monoclinic AgHgInTe3 in Cm, Cm order with 57% unlike pairs by r²SCAN -> configurational energy relative to the ordered Cm structure containing 71% unlike pairs 11.62 meV/atom
orthorhombic Cu2TiSeTe2 in Cmc2_1, -1.5% uniaxial strain along [010] by BEEF-vdW (remark: doubtful: the cells may be in different spin or electronic states, so their differences needn't come from the stated change) -> volume 22.2 A^3/atom
face-centered cubic Ru, -1% biaxial strain in the (111) plane by r²SCAN -> N(E) within ~0.2 eV of EF 1.014 states/eV per atom, mean Fermi speed 7.200 10⁵ m/s, ΔE vs. the undeformed cell 6.277 meV/atom, average in-plane normal stress (+ tensile, − compressive) -7.750 GPa
hexagonal TaMnGe in P-62m by GGA-PBEsol -> magnetization M 0.23 μ_B/atom
tetragonal UAuSb2 in P4/nmm by GGA-PBEsol -> volume 22.8 A^3/atom
Mn2MoN in R3m, +1% biaxial strain in the (11-20) plane by HISS -> largest atomic spin magnetic moment 3.181 Bohr magnetons
trigonal CsCdCoH6 in P312, at 6 GPa by HSE -> theoretical energy gap 3.38 eV
C12H12S4 in P21/c, at 4 GPa by DFT-LDA -> me* 3.71 m₀
tetragonal HfNi4Zn2Ge in P4/mmm by vdW-DF3-opt1 -> volume 12.7 A^3/atom
tetragonal La2Fe2O3S2 in I4/mmm, +2.4% uniaxial strain along [110] by HSE -> magnetization M 0.89 μ_B/atom
orthorhombic AlGaS2Te in Pmm2, +1.5% shear strain between [100] and [001] by GGA-PBEsol (remark: doubtful) -> directionally averaged hole effective mass (harmonic mean) 1.699 m₀
orthorhombic Bi2O2S in Pnnm, +1% biaxial strain in the (100) plane by rSCAN -> me* 0.22 m₀